Simulation summary

c-Si, Fe on a lattice site (Fe<sub>Si</sub>), charge 0, spin 2, about Cs symmetry, nucleus: Si with 3 Si at 2.33 to 2.37 Å and 1 Fe at 2.39 Å, 2.39 Å from the atom with the most spin, mean of 2 alike | DD-PBE0 on HSE06 geometries | spin-up minus spin-down electron count in the atom's Voronoi cell 0.089 electrons
AlMe3 adsorbed on amorphous SiO2 with 4.1 F per nm², coverage 0.69 per nm², reacted: split into AlC2H6 (on F and O) and CH3 (on Si), 1 Al-C bond opened | RPBE-D3//r2SCAN+rVV10 (remark: not checked against measurements; one small patch, and a learned potential made the glass; counts from the monomer, though the vapour can be largely dimers; the surface is metastable, as it has a lower form; other products may be lower) | adsorption energy of the reacted state relative to the gas-phase molecule (negative if exothermic) -2.11 eV
reaction [Ca(H<sub>2</sub>O)<sub>9</sub>]²⁺ + Cl⁻ ⇌ [CaCl(H<sub>2</sub>O)<sub>6</sub>]⁺ + 3 H<sub>2</sub>O in aqueous solution | PBE0-D3(BJ)/SMD//B3LYP-D4 with no outer waters (remark: the same calculation in ωB97M-V/SMD missed its lab check; the method's mean absolute error on like measurements is 8.8 log units) | log K for binding at 25 °C 8.7
GaN:Yb (4.17 cat%), layered hexagonal structure with the layers fixed flat, unstressed, disorder represented by a single Ga<sub>46</sub>Yb<sub>2</sub>N<sub>48</sub> quasirandom cell | r2SCAN+rVV10 | average volume per cation 22.54 Å³ | axial ratio c/a 1.411
amorphous In-Ga-Zn oxide (In:Ga:Zn = 4:2:3), Ga atom (bonded to 4 O; 3.39 Å from the defect) at an O vacancy holding two H (charge +2; as one H on metal and a hydroxyl; the missing O was bonded to 4 In; nearest metals In at 2.1 Å, In at 2.3 Å, In at 2.6 Å, In at 2.6 Å and In at 3.3 Å) | LAK on r2SCAN geometries (remark: such values missed their lab check; a learned potential made the glass) | NQCC C_Q for Ga-71 15.4 MHz
beta-Si<sub>3</sub>N<sub>4</sub>, Pd replacing Si (Pd<sub>Si</sub>), spin-polarized, total moment 1 μB at charge state +1 and 2 μB at charge state 0 | DD-r2SCAN (remark: the spin is unsure; such barriers missed their lab check, and real ones can be far lower) | classical barrier for hole capture at charge state 0 (configuration-coordinate diagram) 0.02 eV | Marcus-theory energy barrier to hole capture, initial charge 0 0.01 eV
m-HfO<sub>2</sub> (space group P21/c) with substitutional Y at 12.5% and Ti at 6.25% of cation sites plus charge-compensating vacancies at 3.12% of O sites, unstressed, disorder represented by a single Hf<sub>26</sub>Y<sub>4</sub>Ti<sub>2</sub>O<sub>62</sub> quasirandom cell | r2SCAN+rVV10 (remark: not checked against measurements) | mean electronic dielectric constant 4.54
a 5-layer stack of WSe2 in AbA BcB CaC BcB CbC stacking, sites lettered from the bottom, anions in capitals | DFT-LDA (remark: not checked against measurements) | in-plane lattice constant held at the single-layer value 3.252 angstrom | electrostatic potential step Δφ across the slab (vacuum above minus below) -66.7 mV | out-of-plane polarization P_2D (positive upward) -0.591 pC/m
tetragonal (P42/nmc) ZrO2 with Y on 3.12% of the cation sites, Sc on 3.12% of the cation sites and compensating vacancies on 1.56% of the O sites, stress-free, one quasi-random Zr30YScO63 cell | HSE06 hybrid DFT (remark: not checked against measurements) | calculated electronic band gap (counting any defect levels) 5.64 eV
disordered RuO2 layer on Ru(0001), with 3.8 OH per nm² (a model of ruthenium's native oxide), reaction O-H* + HfCl4 → O-HfCl3* + HCl at a full inhibitor layer of acetylacetone (enol) (bound by Hacac + OH* → C5H7O2* + H2O; 2.5 per nm²), less one molecule per cell,, 1.57 nm² cell, gas at 10 Pa | transition-state theory on rev-vdW-DF2//r2SCAN+rVV10 (remark: not checked against measurements; an unconfirmed saddle; its electronic state is in doubt; one patch of a glass that a learned potential made; with estimated vibrations) | Arrhenius E<sub>a</sub> of the reaction from the adsorbed state at 250 °C 0.13 eV | decadic logarithm of the rate coefficient in s⁻¹ for reaction out of the adsorbed state at 250 °C 11.9 | log10 of the reaction probability at 250 °C 0.0
gaseous AlCl(NH3), name: amminechloroaluminium | ωB97M-V//ωB97X-D3(BJ) | Al 3s weight in the hole orbital created by vertical ionization 59 % | Al 3p weight in the hole orbital created by vertical ionization 15 % | Cl 3p weight in the hole orbital created by vertical ionization 14 % | N 2p weight in the hole orbital created by vertical ionization 5 % | RMS radius of the orbital vacated by vertical ionization 1.9 angstrom
the aqueous cleavage of the Si-N bond of Si(NHSiH3)3-NH2 (a cluster model of silicon nitride) by HF with H3PO4, 3 further explicit waters, etchant at 1 mol/L, its parts already together, associative path | PBE0-D3(BJ)/SMD//B3LYP-D4 (remark: this method missed its lab check; ωB97M-V's Si-N barriers are far below those from measured etch rates) | overall free-energy barrier ΔG‡ (25 °C, largest climb from the reactants or any earlier minimum, even an off-pathway one) 70.1 kJ mol⁻¹ | log10 k (Eyring, per bond, k in s⁻¹, 25 °C, 1 M preassociated etchant) 0.5
gas-phase DEA reaction PO<sub>2</sub>H + e⁻ → PO<sub>2</sub> + H⁻ | PBE0-D3(BJ)//ωB97X-D3(BJ) (remark: not checked against measurements) | 0 K thermochemical limit for the reaction 2.72 eV
the Σ27 (115)[1-10] symmetric tilt grain boundary in L12 Al3Sc | r2SCAN + Landauer transport (remark: this method missed its lab check on pure metals' clean boundaries) | specific resistance (resistance × area) 1.22 fΩ m² | mean electron reflectance 41.3 % | ballistic Landauer conductance per unit area 0.3390 ×10¹⁵ S/m²
perovskite phase of SrTiO<sub>3</sub>, (001) film clamped to the lattice of SrIrO3, space group Ima2 | r2SCAN+rVV10 (remark: not checked against measurements) | effective coordination number (ECoN) of Ti 5.8 | greatest distance of any Ti atom from its ideal site 0.11 angstrom | greatest distance of any O atom from its ideal site 0.15 angstrom
HfZrO4 (Pc), Sc on Hf's site, an ordered alloy, in its lowest form at each charge | HSE06 hybrid DFT (remark: not checked against measurements) | relaxation volume in charge state -1 with the Fermi level at the valence band maximum 0.8 Å³ | Ω<sub>rel</sub> for q = -1 with E<sub>F</sub> at the conduction-band minimum -1.0 Å³ | formation energy shift per percent of tensile biaxial (001) strain, q = -1, at E<sub>F</sub> = E<sub>V</sub> -2 meV/% | strain derivative of the defect formation energy under uniaxial tension along [100], charge state -1, Fermi level at the VBM 23 meV/%
sapphire (Al<sub>2</sub>O<sub>3</sub>), Ca replacing Al next to C replacing O (Ca<sub>Al</sub>–C<sub>O</sub>), charge +1, C1 symmetry, local vibrational mode: the highest of 2 | HSE06 at r2SCAN's lattice (remark: its lab check passed, but had no case like this) | harmonic vibrational frequency (80-site supercell, single k-point) 964 cm-1
Mo(110), with half a layer of O in threefold hollows (2×1), surface Mo atom (bonded to O and 10 Mo, and to N of the adsorbate; 1.2 Å below the adsorbate-free surface's top heavy atom) beside adsorbed atomic N, coverage 0.89 per nm² | r2SCAN ΔSCF on r2SCAN+rVV10 geometries | BE(Mo 3d5/2) relative to the Fermi edge with single-line experimental calibration 228.15 eV | Mo 3d5/2 core-level shift with respect to the substrate line 0.26 eV | Mo 3d5/2 BE shift from the substrate line (initial-state part only) 0.42 eV | core-hole screening contribution to the Mo 3d5/2 BE shift relative to the substrate signal -0.16 eV
free-standing (101) slab of tetragonal (P42/nmc) HfO<sub>2</sub> with 6 cation layers, indexing cell 3.6 × 3.6 × 5.2 Å, adsorbates: none, defects per 45 Å² cell: 2 Gd_Hf and 1 V_O, dopant location: middle layers | r2SCAN+rVV10 (remark: not checked against measurements; the doped film is only metastable) | average effective coordination number of Gd 7.35 | average Gd bond length 2.330 angstrom | average Bader charge of Gd 2.12 e | minimum Gd–Gd separation 3.53 angstrom | minimum distance between Gd and the oxygen vacancy 4.06 angstrom | mean per-bond change in bond vector at large distances from the dopants 0.14 angstrom
polar Pca2₁ phase of HfO<sub>2</sub> with 3.12 cat.% Al and 3.12 cat.% Ta, at zero stress, single quasirandom Hf<sub>30</sub>AlTaO<sub>64</sub> supercell without domain walls, tensor axes: 1 long axis, 3 along P (P = 0 in fluorite) | HSE06 hybrid DFT (remark: not checked against measurements) | piezoelectric modulus d<sub>33</sub> -1.7 pm/V | piezoelectric modulus d<sub>31</sub> -5.9 pm/V | piezoelectric modulus d<sub>32</sub> -1.3 pm/V | piezoelectric modulus d<sub>15</sub> -5.0 pm/V | piezoelectric modulus d<sub>24</sub> 5.9 pm/V | piezoelectric strain coefficient d33,f of a laterally clamped film, along c -3.47 pm/V
Cu (Fm-3m), C-N pair (interstitial C and interstitial N), 108-site supercell, 2.81 Å apart, sharing 2 host neighbours, C beside 6 Cu, N beside 6 Cu | RPBE on rescaled r2SCAN geometries (remark: not checked against measurements) | binding energy E<sub>b</sub> (positive values indicate an attractive interaction) -0.307 eV
CaAu<sub>2</sub> (Imma), structure optimized with r2SCAN, axes chosen so that c > b > a | HSE06 + Boltzmann transport with a constant mean free path (remark: the same calculation in r2SCAN missed its lab check) | ordinary Hall effect (OHE) coefficient in a weak a-axis magnetic field at 295 K (negative for electrons) -6.90 ×10⁻¹⁰ m³/C | low-field Hall coefficient R<sub>0</sub> for H ∥ b at T = 295 K -2.77 ×10⁻¹⁰ m³/C | initial slope dρ_H/dB of the ordinary Hall resistivity at 295 K for B ∥ c (negative if electron-like) -3.84 ×10⁻¹⁰ m³/C | low-field ordinary Hall constant at 295 K, averaged over field directions (positive if hole-like) -4.50 ×10⁻¹⁰ m³/C
Al<sub>2</sub>O<sub>3</sub>/GaN(0001) interface with a nearby oxygen vacancy, depth 3.8 Å in a-Al<sub>2</sub>O<sub>3</sub> from interface 2 with the N face (000-1) of GaN, site with 4 Al neighbours, E<sub>F</sub> = E<sub>V</sub>(GaN), referenced to isolated O<sub>2</sub> molecules | HSE06 hybrid DFT (remark: one site in one model; not checked against measurements) | formation energy for a defect charge of +1 3.45 eV | formation energy for a defect charge of 0 6.61 eV
aqueous cleavage of the B-O bond of B(OH)2-OSi(OH)3 (a cluster model of borosilicate glass) by water (helped by H2PO4⁻), 1 M etchant, 3 more waters treated explicitly, associative channel | r2SCAN-D4/SMD//B3LYP-D4 (remark: this method missed its lab check) | free energy of the product complex with respect to the isolated reactants at 25 °C -9.6 kJ mol⁻¹